Calculated properties

HSE06 run on Hf₂SnSiO₈ in Cmm2, orthorhombic, constrained to the Hf₂SnTiO₈ lattice finished: calculated direct band gap = 4.203 eV
HSE06 run on CdZn₃S₃Se in R3m, rhombohedral, constrained to the MgZn₃S₃Se lattice finished: calculated VBM–CBM gap = 2.46 eV
MACE-MPA-0 (machine-learned potential) run on intermetallic V₂IrCu in P4/mmm, tetragonal finished: lowest Γ-point phonon frequency excluding acoustic modes (imaginary reported as negative) = 76.98 cm-1
PBEsol run on strontium scandium hafnium oxide SrSc₂HfO₆ in R3, rhombohedral finished: single-crystal elastic constant C33 = 209.1 GPa, single-crystal elastic constant C44 = 63.98 GPa, Hill-averaged Poisson ratio = 0.303, longitudinal acoustic velocity (polycrystalline average) = 6.440 km/s, speed of sound (shear waves, polycrystal) = 3.425 km/s, ΘD (elastic) = 488.5 K
HSE06 run on strontium copper oxide Sr₂Cu₃O₅ in Cmmm, orthorhombic (remark: doubtful: it relaxed to a cell whose proportions differ from the given one's by over 8%) finished: V/N = 13.5 A^3/atom
PBEsol run on intermetallic MnCo₂ in Fd3̄m, cubic finished: lowest Γ-point phonon frequency excluding acoustic modes (imaginary reported as negative) = 146.5 cm-1
LDA run on tin germanide SnGe₅ in Imm2, orthorhombic finished: V/N = 23.6 A^3/atom
r²SCAN run on magnesium zinc selenide Mg₃Zn₂Se₅ in I4̄m2, tetragonal, uniaxial [110] strain of +3% finished: calculated VBM–CBM gap = 2.46 eV